Computed values

## Ag₂CuGeTe₄ (I4̄2m, No. 121)
PET-OMat-S (machine-learned potential) results
lowest optical phonon frequency at Γ (imaginary shown as negative): 42.71 1/cm

## HfVAl₆ (P4/mmm, No. 123)
r²SCAN-L results
computed band gap E_g: 0.00 eV

## WRuCoNi (Pmmm), +2% biaxial strain in the (001) plane
DFT-PBEsol results
lowest optical phonon frequency at Γ (imaginary shown as negative): 104.5 1/cm

## TiTa₂Cr (P4/mmm, No. 123)
DFT-r2SCAN results
volume per atom: 16.1 Å³/atom

## V₄AuGa (Cmmm, No. 65)
OFR2 results
computed band gap E_g: 0.00 eV

## TaW₅ (Cmmm, No. 65)
r²SCAN+D3(BJ) results
volume per atom: 16.0 Å³/atom

## SrHfNb₂O₈ (P3̄m1, No. 164)
PET-OMat-S (machine-learned potential) results
B_0: 69 GPa

## Pb₃Sn₂SeTe₄ (R3m, No. 160)
DFT-r2SCAN results
remark: doubtful
effective mass of electrons: 0.14 mₑ

## AgBO₂ (I4̄2d, No. 122)
HSE06+BSE results
RI at 589 nm (incl. excitons): 2.122

## Ba₂Lu₂O₅ (Ima2, No. 46)
B3LYP+SOC results
volume per atom: 18.4 Å³/atom

## monoclinic Cu₂SiS₃ (Cc, No. 9)
DFT-PBEsol results
remark: without LO-TO splitting
highest phonon wavenumber at q = 0 (without LO–TO splitting): 541 1/cm

## Sr3GeO4 (Amm2)
evGW0@r²SCAN results
computed band gap E_g: 3.57 eV

## Zn2PtAg (Pmmm)
DFT-r2SCAN results
transverse wave speed c_T in a polycrystalline solid: 1.831 km/s
Θ_D (elastic): 249.7 K

## Na2AgAuTe2 (P-6m2)
N12 results
B_0: 32 GPa

## BaAg₂InSn (Imm2, No. 44)
DFT-PBEsol results
computed band gap E_g: 0.00 eV

## ZnPbP₂ (I4̄2d, No. 122), +2% biaxial strain in the (001) plane
DFT-r2SCAN results
remark: without LO-TO splitting
highest phonon wavenumber at q = 0 (without LO–TO splitting): 322 1/cm

## SrSc₃Zn₂ (P4/mmm, No. 123)
DFT-PBEsol results
remark: without LO-TO splitting
highest phonon wavenumber at q = 0 (without LO–TO splitting): 203 1/cm

## KRbRuS2Cl4 (I-4m2)
DFT-r2SCAN results
volume per atom: 25.9 Å³/atom

## CaBi2TiO6 (R3)
MACE-MPA-0 (machine-learned potential) results
E_f: -2.31 eV/atom

## Ir₃CuAl₄ (P4/mmm, No. 123)
SevenNet-0 (machine-learned potential) results
B_0: 181 GPa

## CaZn₃Se₃Te (R3m, No. 160)
DFT-PBEsol results
hole conductivity effective mass (directional harmonic mean): 0.260 mₑ

## BaIrRhP₂ (I4̄m2, No. 119)
PBEsol+DMFT results
maximum dynamically screened moment of a d shell in the paramagnetic state: 0.042 μ_B
max. instantaneous d moment: 1.185 μ_B
quasiparticle mass enhancement factor m*/m_b: 1.018

## HfZrNi4Al2 (P-6m2)
WC results
computed band gap E_g: 0.00 eV

## Ba2CuPdSn6 (Amm2)
SOGGA11 results
volume per atom: 28.4 Å³/atom